First-principles data

Crystal & Symmetry & Theory & Remark & Mixing energy relative to NaLa$_{2}$TaO$_{6}$ and NaLa$_{2}$TaS$_{6}$ in the P21/c structure [meV/atom] \\
\hline
NaLa2TaS3O3 & Pc & BEEF-vdW & doubtful: it includes the strain energy of another functional's geometry & 29.67 \\